Relaxed structures from a DFT study of Mg on Si's site next to vanadium (V, which isn't a vacancy) on Si's site in SiC (P63mc)

They can include metastable forms and reference structures, such as a clean host or a free molecule. Learned potentials proposed many of the starting structures, and made any amorphous part.

A periodic cell (C200MgSi198V, charge -1), relaxed in DD-r2SCAN (15.1% exact exchange):
400
Lattice="15.3472 0 0 -7.6736 13.291 0 0 0 20.0951" pbc="T T T"
Si 0 0.001 -0.002
Si 6.138 0.001 -0.002
Si 9.208 0.001 -0.001
Si 12.277 0.001 -0.001
Si -1.536 2.659 0
Si 1.534 2.658 -0.001
Si 4.604 2.658 -0.001
Si 7.674 2.659 0
Si 10.742 2.659 -0.001
Si -3.07 5.317 -0.001
Si -0.001 5.317 -0.002
Si 6.139 5.317 -0.002
Si 9.208 5.317 -0.001
Si -4.605 7.974 -0.002
C -0.001 0.001 1.882
C 3.069 0.001 1.882
C 6.139 0.001 1.882
C 9.209 0.001 1.882
C 12.276 0.001 1.882
C -1.536 2.659 1.884
C 1.534 2.659 1.882
C 4.604 2.659 1.882
C 7.674 2.659 1.884
C 10.742 2.659 1.884
C -3.07 5.317 1.884
C -0.001 5.318 1.882
C 3.069 5.318 1.88
C 6.139 5.318 1.882
C 9.208 5.317 1.884
C -4.605 7.973 1.883
C -1.535 7.974 1.882
C 1.534 7.975 1.881
C 4.604 7.975 1.881
C 7.673 7.974 1.882
C -6.14 10.633 1.883
C -3.069 10.633 1.883
C 0.001 10.633 1.88
C 3.069 10.633 1.881
C 6.137 10.633 1.88
Si -0.001 1.774 2.512
Si 3.069 1.773 2.512
Si 6.139 1.774 2.512
Si 9.208 1.773 2.513
Si 12.277 1.773 2.513
Si -1.535 4.431 2.513
Si 1.535 4.433 2.51
Si 4.603 4.433 2.51
Si 7.673 4.431 2.513
Si 10.742 4.43 2.514
Si -3.07 7.088 2.512
Si 0 7.089 2.511
Si 3.069 7.089 2.511
Si 6.137 7.089 2.511
Si 9.207 7.088 2.512
Si -4.605 9.745 2.506
Si -1.533 9.746 2.505
Si 1.535 9.747 2.51
Si 4.603 9.747 2.51
Si 7.67 9.746 2.505
Si -6.139 12.408 2.51
Si -3.07 12.408 2.51
Si 0.001 12.405 2.509
Si 3.069 12.406 2.511
Si 6.137 12.405 2.509
C -0.001 1.773 4.399
C 3.069 1.774 4.4
C 6.139 1.773 4.399
C 9.208 1.773 4.403
C 12.277 1.773 4.403
C -1.535 4.431 4.402
C 1.535 4.435 4.395
C 4.603 4.435 4.394
C 7.673 4.431 4.402
C 10.742 4.431 4.403
C -3.07 7.089 4.403
C 0 7.09 4.399
C 3.069 7.091 4.4
C 6.137 7.09 4.399
C 9.208 7.089 4.403
C -4.605 9.744 4.397
C -1.53 9.745 4.394
C 1.535 9.746 4.399
C 4.603 9.746 4.399
C 7.668 9.745 4.394
C -6.139 12.407 4.401
C -3.071 12.407 4.401
C 0.003 12.404 4.395
C 3.069 12.405 4.399
C 6.135 12.404 4.395
Si 3.069 0.004 5.035
Si 6.144 0 5.022
Si 9.209 0 5.024
Si 12.276 0 5.024
Si 15.341 0 5.022
Si -1.534 2.658 5.028
Si 1.534 2.665 5.022
Si 4.604 2.665 5.022
Si 7.671 2.658 5.028
Si 10.742 2.658 5.026
Si -3.069 5.315 5.026
Si 0.001 5.317 5.024
Si 3.069 5.318 5.023
Si 6.137 5.317 5.024
Si 9.207 5.315 5.026
Si -1.533 7.973 5.023
Si 1.535 7.975 5.023
Si 4.603 7.975 5.023
Si 7.671 7.973 5.023
Si 10.742 7.972 5.025
Si -3.065 10.632 4.999
Si 0.004 10.635 5.021
Si 3.069 10.634 5.022
Si 6.134 10.635 5.021
Si 9.203 10.632 4.999
C 9.211 0 6.905
C 12.274 0 6.905
C 3.069 0.055 6.931
C -1.535 2.659 6.91
C 1.53 2.679 6.889
C 4.608 2.679 6.889
C 7.673 2.659 6.91
C 10.742 2.659 6.908
C -3.069 5.315 6.908
C 0 5.321 6.904
C 3.069 5.321 6.905
C 6.138 5.321 6.904
C 9.207 5.315 6.908
C -1.53 7.968 6.905
C 1.535 7.976 6.906
C 4.603 7.976 6.906
C 7.667 7.968 6.905
C 10.742 7.97 6.911
C -3.016 10.599 6.885
C 0.009 10.632 6.904
C 3.069 10.632 6.905
C 6.129 10.632 6.904
C 9.153 10.599 6.885
C -1.523 13.289 6.89
C 7.66 13.289 6.89
Si 7.678 0.886 7.544
Si 10.742 0.886 7.539
Si 13.807 0.886 7.544
Si 3.069 3.544 7.536
Si 9.207 3.543 7.54
Si 12.278 3.543 7.54
Si 0 3.551 7.544
Si 6.138 3.551 7.544
Si -1.532 6.198 7.539
Si 1.535 6.203 7.538
Si 4.602 6.203 7.538
Si 7.669 6.198 7.539
Si 10.742 6.195 7.54
Si 0.003 8.861 7.539
Si 3.069 8.861 7.537
Si 6.135 8.861 7.539
V -4.605 11.481 7.517
Si -1.512 11.534 7.542
Si 1.54 11.522 7.538
Si 4.598 11.522 7.538
Si 7.65 11.534 7.542
Si 1.493 0.919 7.564
Si 4.645 0.919 7.564
Si -3.063 8.836 7.551
Si 9.201 8.836 7.551
C -4.605 11.298 9.31
C 7.713 0.884 9.43
C 10.742 0.887 9.427
C 13.772 0.884 9.43
C 1.356 0.989 9.36
C 4.782 0.989 9.36
C 3.069 3.545 9.423
C 9.211 3.547 9.427
C 12.274 3.547 9.427
C -0.018 3.581 9.43
C 6.155 3.581 9.43
C -1.536 6.204 9.427
C 1.535 6.207 9.427
C 4.603 6.207 9.427
C 7.674 6.204 9.427
C 10.742 6.199 9.428
C -3.05 8.829 9.432
C 9.188 8.829 9.432
C 0.003 8.861 9.428
C 3.069 8.862 9.426
C 6.135 8.861 9.428
C -1.526 11.523 9.424
C 1.539 11.519 9.427
C 4.599 11.519 9.427
C 7.664 11.523 9.424
Si -0.011 0.03 10.038
Mg 3.069 0.03 10
Si 6.149 0.03 10.038
Si -1.535 2.66 10.044
Si 1.512 2.657 10.034
Si 4.626 2.657 10.034
Si 7.673 2.66 10.044
Si 10.742 2.658 10.047
Si -3.069 5.315 10.048
Si -0.005 5.325 10.05
Si 3.069 5.309 10.045
Si 6.142 5.325 10.05
Si 9.206 5.315 10.048
Si 1.537 7.974 10.048
Si 4.601 7.974 10.048
Si -3.042 10.603 10.033
Si 0.004 10.636 10.049
Si 3.069 10.632 10.049
Si 6.134 10.636 10.049
Si 9.18 10.603 10.033
Si 9.219 0.003 10.05
Si 12.266 0.003 10.05
Si -1.524 7.962 10.053
Si 7.662 7.962 10.053
Si 10.742 7.968 10.052
C 6.141 0 11.933
C 15.344 0 11.933
C -1.535 2.659 11.932
C 1.534 2.659 11.932
C 4.604 2.659 11.932
C 7.673 2.659 11.932
C 10.742 2.658 11.932
C -3.069 5.317 11.933
C 0 5.32 11.935
C 3.069 5.317 11.932
C 6.138 5.32 11.935
C 9.207 5.317 11.933
C -4.605 7.974 11.933
C -1.531 7.973 11.936
C 1.535 7.975 11.933
C 4.603 7.975 11.933
C 7.669 7.973 11.936
C -6.139 10.635 11.921
C -3.07 10.635 11.921
C 0.001 10.634 11.933
C 3.069 10.633 11.934
C 6.137 10.634 11.933
C 1.538 13.29 11.935
C 4.6 13.29 11.935
C -4.605 13.283 12.092
Si 3.069 1.749 12.566
Si 0.006 1.77 12.556
Si 6.131 1.77 12.556
Si 9.206 1.772 12.558
Si 12.279 1.772 12.558
Si -1.533 4.429 12.558
Si 1.535 4.422 12.557
Si 4.602 4.422 12.557
Si 7.67 4.429 12.558
Si 10.742 4.43 12.558
Si -3.069 7.089 12.56
Si 0.002 7.088 12.563
Si 3.069 7.085 12.559
Si 6.136 7.088 12.563
Si 9.207 7.089 12.56
Si 1.534 9.747 12.56
Si 4.604 9.747 12.56
Si -4.605 9.754 12.552
Si -1.537 9.75 12.556
Si 7.675 9.75 12.556
Si -6.123 12.419 12.569
Si -3.086 12.419 12.569
Si -0.006 12.41 12.558
Si 3.069 12.406 12.563
Si 6.144 12.41 12.558
C -1.534 9.745 14.449
C 7.672 9.745 14.449
C -4.605 9.75 14.449
C 0.001 1.772 14.454
C 3.069 1.791 14.471
C 6.137 1.772 14.454
C 9.208 1.773 14.451
C 12.277 1.773 14.451
C -1.535 4.431 14.451
C 1.533 4.433 14.452
C 4.605 4.433 14.452
C 7.673 4.431 14.451
C 10.742 4.431 14.45
C -3.07 7.089 14.451
C 0 7.089 14.454
C 3.069 7.089 14.451
C 6.138 7.089 14.454
C 9.208 7.089 14.451
C 1.535 9.747 14.451
C 4.603 9.747 14.451
C -6.158 12.394 14.472
C -3.051 12.394 14.472
C 0.003 12.405 14.452
C 3.069 12.405 14.454
C 6.135 12.405 14.452
Si 3.069 0 15.052
Si 9.207 0 15.07
Si 12.277 0 15.07
Si -1.532 2.657 15.069
Si 1.537 2.66 15.074
Si 4.601 2.66 15.074
Si 7.67 2.657 15.069
Si 10.742 2.658 15.069
Si -3.069 5.316 15.069
Si 0.001 5.316 15.069
Si 3.069 5.315 15.069
Si 6.137 5.316 15.069
Si 9.207 5.316 15.069
Si -4.605 7.979 15.068
Si -1.535 7.976 15.069
Si 1.535 7.975 15.07
Si 4.603 7.975 15.07
Si 7.672 7.976 15.069
Si -3.067 10.635 15.075
Si -0.001 10.634 15.068
Si 3.069 10.633 15.07
Si 6.139 10.634 15.068
Si 9.204 10.635 15.075
Si -1.534 13.288 15.075
Si 7.672 13.288 15.075
C 3.069 0 16.953
C 6.142 0.002 16.962
C 9.208 0.001 16.956
C 12.277 0.001 16.956
C 15.343 0.002 16.962
C -1.536 2.659 16.957
C 1.531 2.661 16.962
C 4.607 2.661 16.962
C 7.674 2.659 16.957
C 10.742 2.659 16.955
C -3.07 5.317 16.955
C -0.001 5.317 16.956
C 3.069 5.317 16.956
C 6.139 5.317 16.956
C 9.208 5.317 16.955
C -4.605 7.975 16.955
C -1.536 7.975 16.955
C 1.534 7.975 16.956
C 4.603 7.975 16.956
C 7.673 7.975 16.955
C -3.07 10.629 16.961
C -0.001 10.633 16.955
C 3.069 10.633 16.956
C 6.139 10.633 16.955
C 9.208 10.629 16.961
Si 1.536 0.886 17.581
Si 4.602 0.886 17.581
Si 7.673 0.887 17.585
Si 10.742 0.887 17.582
Si 13.812 0.887 17.585
Si -0.001 3.544 17.585
Si 3.069 3.544 17.583
Si 6.139 3.544 17.585
Si 9.208 3.545 17.582
Si 12.277 3.545 17.582
Si -1.535 6.203 17.582
Si 1.534 6.202 17.582
Si 4.604 6.202 17.582
Si 7.673 6.203 17.582
Si 10.742 6.203 17.581
Si -3.07 8.86 17.584
Si -0.001 8.861 17.581
Si 3.069 8.861 17.582
Si 6.139 8.861 17.581
Si 9.208 8.86 17.584
Si -4.605 11.521 17.581
Si -1.536 11.52 17.583
Si 1.534 11.52 17.581
Si 4.604 11.52 17.581
Si 7.674 11.52 17.583
C 1.534 0.887 19.474
C 4.604 0.887 19.474
C 7.674 0.888 19.476
C 10.742 0.887 19.473
C 13.811 0.888 19.476
C -0.002 3.545 19.476
C 3.069 3.545 19.475
C 6.14 3.545 19.476
C 9.208 3.545 19.474
C 12.277 3.545 19.474
C -1.536 6.203 19.473
C 1.534 6.203 19.473
C 4.604 6.203 19.473
C 7.674 6.203 19.473
C 10.742 6.202 19.473
C -3.07 8.86 19.475
C -0.001 8.861 19.473
C 3.069 8.861 19.473
C 6.139 8.861 19.473
C 9.208 8.86 19.475
C -4.605 11.519 19.474
C -1.535 11.519 19.474
C 1.534 11.52 19.473
C 4.603 11.52 19.473
C 7.673 11.519 19.474
Si 3.069 0.001 20.092
Si 3.069 5.317 20.092
Si -1.535 7.974 20.093
Si 1.534 7.975 20.093
Si 4.604 7.975 20.093
Si 7.673 7.974 20.093
Si -6.139 10.633 20.092
Si -3.07 10.633 20.092
Si 0 10.633 20.092
Si 3.069 10.634 20.092
Si 6.138 10.633 20.092

A periodic cell (C200MgSi198V, charge -2, net moment 1 μB), relaxed in DD-r2SCAN (15.1% exact exchange):
400
Lattice="15.3472 0 0 -7.6736 13.291 0 0 0 20.0951" pbc="T T T"
Si -0.001 0.001 0
Si 3.069 0 0
Si 6.138 0.001 0
Si 9.208 0.001 0
Si 12.276 0.002 0
Si -1.537 2.659 0.001
Si 1.534 2.658 0
Si 4.604 2.658 0
Si 7.674 2.659 0.001
Si 10.742 2.659 0
Si -3.07 5.316 -0.001
Si -0.001 5.316 -0.001
Si 6.14 5.316 -0.001
Si 9.208 5.316 0
Si -4.605 7.974 0
Si -1.535 7.974 -0.002
Si 7.674 7.974 -0.001
Si -6.139 10.633 -0.001
Si -3.07 10.633 -0.001
Si 3.069 10.634 -0.002
C -0.001 0 1.882
C 3.069 0 1.881
C 6.139 0 1.882
C 9.209 0 1.882
C 12.275 0.001 1.882
C -1.537 2.659 1.883
C 1.535 2.659 1.881
C 4.604 2.659 1.882
C 7.674 2.659 1.884
C 10.742 2.659 1.884
C -3.07 5.316 1.882
C -0.001 5.317 1.881
C 3.07 5.318 1.879
C 6.139 5.316 1.881
C 9.208 5.316 1.883
C -4.604 7.974 1.882
C -1.534 7.973 1.88
C 1.535 7.974 1.88
C 4.603 7.974 1.88
C 7.673 7.973 1.881
C -6.14 10.633 1.881
C -3.069 10.632 1.882
C 0.001 10.632 1.879
C 3.069 10.633 1.881
C 6.137 10.632 1.879
Si -0.001 1.773 2.512
Si 3.069 1.771 2.514
Si 6.139 1.772 2.514
Si 9.208 1.772 2.515
Si 12.277 1.772 2.515
Si -1.535 4.43 2.514
Si 1.535 4.431 2.511
Si 4.604 4.431 2.511
Si 7.673 4.43 2.515
Si 10.743 4.43 2.515
Si -3.069 7.088 2.512
Si 0.001 7.088 2.512
Si 3.069 7.088 2.512
Si 6.138 7.088 2.511
Si 9.208 7.088 2.513
Si -4.605 9.747 2.512
Si -1.533 9.746 2.508
Si 1.535 9.746 2.511
Si 4.603 9.746 2.51
Si 7.672 9.747 2.509
Si -6.138 12.406 2.514
Si -3.071 12.406 2.514
Si 0 12.404 2.511
Si 3.069 12.405 2.513
Si 6.137 12.405 2.51
C -0.001 1.775 4.395
C 3.069 1.772 4.398
C 6.139 1.772 4.399
C 9.208 1.772 4.403
C 12.277 1.772 4.402
C -1.534 4.431 4.401
C 1.535 4.434 4.394
C 4.604 4.433 4.395
C 7.674 4.43 4.402
C 10.743 4.431 4.403
C -3.067 7.088 4.398
C 0.002 7.088 4.398
C 3.07 7.089 4.399
C 6.137 7.087 4.396
C 9.208 7.088 4.4
C -4.606 9.746 4.397
C -1.529 9.743 4.39
C 1.536 9.745 4.398
C 4.601 9.745 4.397
C 7.668 9.745 4.393
C -6.14 12.406 4.398
C -3.07 12.405 4.397
C 0.003 12.402 4.395
C 3.069 12.404 4.4
C 6.134 12.403 4.393
Si 3.068 0.002 5.041
Si 15.343 0 5.018
Si -1.532 2.658 5.028
Si 1.536 2.662 5.022
Si 4.602 2.66 5.024
Si 7.671 2.656 5.029
Si 10.743 2.658 5.028
Si -3.068 5.317 5.026
Si 0.003 5.316 5.024
Si 3.07 5.316 5.024
Si 6.137 5.316 5.025
Si 9.208 5.317 5.027
Si -4.601 7.976 5.023
Si -1.532 7.974 5.022
Si 1.536 7.974 5.024
Si 4.604 7.974 5.023
Si 7.67 7.974 5.02
Si -3.063 10.63 5.014
Si 0.001 10.631 5.023
Si 3.068 10.632 5.024
Si 6.135 10.632 5.02
Si 9.201 10.633 5.021
Si -1.533 13.287 5.023
Si 1.534 13.289 5.025
Si 4.604 13.29 5.026
C 3.068 0.003 6.917
C 12.273 -0.001 6.905
C 15.333 0.002 6.88
C -1.535 2.66 6.907
C 1.534 2.67 6.887
C 4.604 2.667 6.889
C 7.672 2.657 6.909
C 10.742 2.659 6.908
C -3.067 5.316 6.906
C 0.002 5.318 6.903
C 3.07 5.318 6.904
C 6.139 5.318 6.904
C 9.209 5.318 6.908
C -4.596 7.972 6.898
C -1.529 7.971 6.902
C 1.537 7.973 6.905
C 4.604 7.974 6.905
C 7.668 7.972 6.895
C -3.054 10.621 6.877
C 0.003 10.629 6.903
C 3.067 10.631 6.904
C 6.129 10.631 6.897
C 9.191 10.627 6.895
C -1.526 13.283 6.889
C 1.535 13.289 6.905
Si 7.671 0.881 7.543
Si 10.741 0.884 7.539
Si 13.81 0.886 7.544
Si 0.005 3.545 7.543
Si 3.069 3.538 7.534
Si 6.133 3.544 7.543
Si 9.205 3.544 7.54
Si 12.28 3.544 7.539
Si -1.53 6.202 7.537
Si 1.537 6.201 7.537
Si 4.604 6.201 7.537
Si 7.671 6.205 7.538
Si 10.746 6.203 7.539
Si 9.209 8.848 7.531
Si -3.063 8.861 7.537
Si 0.003 8.86 7.536
Si 3.07 8.86 7.536
Si 6.14 8.863 7.534
Si -4.595 11.498 7.513
Si -1.536 11.518 7.533
Si 1.533 11.518 7.537
Si 4.6 11.519 7.538
Si 7.657 11.535 7.528
Si 1.508 0.899 7.551
Si 4.624 0.895 7.553
C -4.542 11.311 9.317
C 7.707 0.882 9.43
C 10.737 0.888 9.427
C 13.759 0.903 9.43
C 1.359 0.984 9.352
C 4.766 0.972 9.357
C 3.069 3.543 9.421
C 9.208 3.547 9.427
C 12.273 3.548 9.426
C -0.015 3.579 9.43
C 6.151 3.574 9.429
C -1.53 6.201 9.426
C 1.538 6.204 9.426
C 4.604 6.205 9.426
C 7.671 6.203 9.427
C 10.755 6.186 9.427
C -3.037 8.825 9.425
C 9.218 8.761 9.387
C 0.009 8.857 9.426
C 3.071 8.86 9.426
C 6.138 8.862 9.424
C -1.517 11.515 9.422
C 1.535 11.517 9.426
C 4.578 11.519 9.427
C 7.571 11.582 9.388
Si -0.023 0.044 10.029
Mg 3.056 0 10.028
Si 6.141 0.019 10.031
Si 9.214 0.001 10.047
Si 12.262 0.004 10.047
Si 1.514 2.649 10.03
Si 4.62 2.643 10.03
Si -1.538 2.666 10.044
Si 7.67 2.657 10.042
Si 10.741 2.659 10.044
Si -3.064 5.313 10.046
Si -0.002 5.323 10.047
Si 3.071 5.305 10.043
Si 6.143 5.322 10.047
Si 9.21 5.319 10.043
Si -4.593 7.964 10.039
Si -1.522 7.962 10.047
Si 1.539 7.972 10.046
Si 4.607 7.974 10.045
Si 7.68 7.975 10.045
Si -3.046 10.602 10.044
Si 0.001 10.634 10.045
Si 3.061 10.631 10.048
Si 6.124 10.642 10.043
V -6.129 10.663 10.001
C -0.004 0.007 11.935
C 12.273 -0.001 11.935
C -1.536 2.663 11.934
C 1.534 2.659 11.932
C 4.604 2.658 11.931
C 7.673 2.658 11.932
C 10.742 2.659 11.932
C -3.067 5.318 11.933
C 0.002 5.32 11.935
C 3.07 5.316 11.931
C 6.138 5.32 11.934
C 9.209 5.319 11.931
C -4.601 7.977 11.932
C -1.529 7.973 11.935
C 1.537 7.974 11.933
C 4.605 7.976 11.932
C 7.672 7.976 11.934
C -3.064 10.631 11.937
C 0.002 10.631 11.934
C 3.067 10.632 11.934
C 6.134 10.634 11.934
C -1.534 13.289 11.932
C 1.536 13.289 11.935
C -6.146 10.644 12.009
C 3.069 0 12.118
Si 0.005 1.771 12.556
Si 3.069 1.752 12.573
Si 6.13 1.767 12.554
Si 9.205 1.772 12.555
Si 12.279 1.773 12.556
Si -1.532 4.431 12.558
Si 1.536 4.421 12.555
Si 4.604 4.421 12.554
Si 7.672 4.43 12.555
Si 10.743 4.432 12.555
Si -3.069 7.092 12.557
Si 0.002 7.088 12.561
Si 3.071 7.085 12.556
Si 6.141 7.089 12.558
Si 9.21 7.095 12.555
Si -1.538 9.75 12.56
Si 1.533 9.747 12.559
Si 4.605 9.749 12.558
Si -4.606 9.758 12.558
Si 7.678 9.752 12.565
Si -6.124 12.424 12.588
Si -3.088 12.416 12.574
Si -0.008 12.408 12.555
Si 3.068 12.405 12.56
Si 6.146 12.411 12.556
C 7.674 4.431 14.45
C 10.743 4.432 14.449
C 0 1.775 14.457
C 3.069 1.796 14.479
C 6.137 1.771 14.454
C 9.208 1.773 14.45
C 12.277 1.773 14.451
C -1.535 4.432 14.452
C 1.534 4.434 14.452
C 4.606 4.433 14.451
C -3.069 7.089 14.452
C 0.001 7.089 14.454
C 3.07 7.089 14.45
C 6.138 7.089 14.452
C 9.208 7.091 14.451
C -4.6 9.748 14.462
C -1.531 9.744 14.455
C 1.535 9.746 14.452
C 4.601 9.747 14.452
C 7.663 9.742 14.464
C -6.161 12.405 14.493
C -3.051 12.394 14.48
C 0.003 12.405 14.452
C 3.069 12.405 14.453
C 6.135 12.406 14.454
Si 3.069 0.003 15.056
Si 9.207 0 15.068
Si 12.278 0 15.068
Si 15.343 0.001 15.081
Si -1.532 2.658 15.069
Si 1.537 2.662 15.076
Si 4.602 2.662 15.075
Si 7.67 2.657 15.067
Si 10.742 2.659 15.067
Si -3.069 5.318 15.068
Si 0.002 5.317 15.068
Si 3.07 5.315 15.067
Si 6.138 5.317 15.067
Si 9.208 5.319 15.067
Si -4.603 7.979 15.07
Si -1.534 7.975 15.069
Si 1.536 7.975 15.069
Si 4.604 7.975 15.068
Si 7.671 7.976 15.071
Si -3.065 10.633 15.079
Si -0.001 10.634 15.069
Si 3.069 10.633 15.069
Si 6.137 10.634 15.071
Si 9.202 10.636 15.073
Si -1.534 13.288 15.076
C 3.07 0.002 16.958
C 6.143 0.003 16.964
C 9.208 0.002 16.956
C 12.276 0.002 16.957
C 15.34 0.004 16.968
C -1.537 2.66 16.958
C 1.531 2.661 16.964
C 4.608 2.661 16.964
C 7.674 2.659 16.956
C 10.742 2.659 16.955
C -3.07 5.317 16.955
C -0.001 5.317 16.956
C 3.069 5.317 16.955
C 6.14 5.317 16.956
C 9.208 5.317 16.955
C -4.605 7.973 16.958
C -1.535 7.974 16.957
C 1.535 7.975 16.955
C 4.604 7.975 16.955
C 7.674 7.973 16.959
C -3.069 10.629 16.966
C 0 10.633 16.957
C 3.069 10.634 16.956
C 6.136 10.634 16.959
C 9.207 10.629 16.964
Si 1.535 0.886 17.583
Si 4.603 0.886 17.583
Si 7.673 0.888 17.585
Si 10.742 0.887 17.582
Si 13.81 0.888 17.587
Si -0.002 3.544 17.585
Si 3.069 3.543 17.584
Si 6.14 3.545 17.585
Si 9.208 3.545 17.581
Si 12.277 3.545 17.582
Si -1.535 6.202 17.582
Si 1.535 6.202 17.581
Si 4.604 6.202 17.581
Si 7.673 6.202 17.583
Si 10.742 6.203 17.582
Si -3.071 8.86 17.586
Si -0.001 8.861 17.581
Si 3.069 8.861 17.582
Si 6.139 8.862 17.582
Si 9.208 8.861 17.585
Si -4.605 11.521 17.582
Si -1.536 11.52 17.585
Si 1.534 11.52 17.582
Si 4.603 11.521 17.583
Si 7.674 11.52 17.584
C 1.534 0.887 19.475
C 4.604 0.887 19.476
C 7.675 0.888 19.476
C 10.742 0.888 19.473
C 13.809 0.888 19.477
C -0.002 3.545 19.476
C 3.069 3.545 19.475
C 6.14 3.545 19.476
C 9.208 3.545 19.473
C 12.276 3.545 19.473
C -1.536 6.202 19.473
C 1.534 6.203 19.472
C 4.605 6.203 19.472
C 7.674 6.202 19.473
C 10.742 6.202 19.474
C -3.07 8.859 19.476
C 0 8.86 19.472
C 3.069 8.861 19.472
C 6.139 8.86 19.473
C 9.208 8.859 19.476
C -4.605 11.519 19.475
C -1.534 11.519 19.476
C 1.535 11.52 19.473
C 4.603 11.52 19.474
C 7.672 11.519 19.475
Si 3.069 5.316 20.093
Si 1.534 7.975 20.093
Si 4.604 7.974 20.093
Si 0 10.633 20.093
Si 6.138 10.633 20.093
